Cu3Ni2 in #12, (001)-plane biaxial strain: -4.5%, cell clamped out of plane by r²SCAN (remark: doubtful: the average over energy may be far from the value at the Fermi level itself, and can even change the other way) -> mean density of states in a window of roughly ±0.2 eV centred on EF 0.650 states/eV per atom
Ni3Y2PCl in #160, uniaxially strained by +2% along [0001], zero transverse strain by LDA -> mean density of states in a window of roughly ±0.2 eV centred on EF 0.517 states/eV per atom
Ta4ZrC5 in #166, (0001) biaxial strain, ε = -1% by PBE -> mean density of states in a window of roughly ±0.2 eV centred on EF 0.281 states/eV per atom, E_strained − E_unstrained 4.384 meV atom⁻¹, direction-averaged in-plane stress σip (positive for tension) -6.094 GPa
SnRh2Mn in #225, at the lattice parameters of MnRh2Ge by PBEsol -> mean density of states in a window of roughly ±0.2 eV centred on EF 0.497 states/eV per atom, average vF 4.135 10⁵ m/s, spin polarization near the Fermi level -5.93 %, maximum site-projected spin moment 3.553 μ_B
TaSe2, sheet, +1% biaxial strain in its plane by PBE -> mean density of states in a window of roughly ±0.2 eV centred on EF 0.856 states/eV per atom, E_strained − E_unstrained 2.724 meV atom⁻¹, average in-plane stress (tensile positive) 1.217 N/m
NbTiZr2C2Si2 in #25, (010) biaxial strain, ε = +1.6% by r²SCAN -> mean density of states in a window of roughly ±0.2 eV centred on EF 0.497 states/eV per atom, E_strained − E_unstrained 7.124 meV atom⁻¹, direction-averaged in-plane stress σip (positive for tension) 4.553 GPa
CdSiPCl in #156 by r2SCAN+rVV10 (remark: doubtful) -> mean density of states in a window of roughly ±0.2 eV centred on EF 0.172 states/eV per atom
A15 AuZr3 in #223, (110) biaxial strain, ε = +2% by PBE -> mean density of states in a window of roughly ±0.2 eV centred on EF 1.102 states/eV per atom, E_strained − E_unstrained 9.148 meV atom⁻¹, direction-averaged in-plane stress σip (positive for tension) 3.431 GPa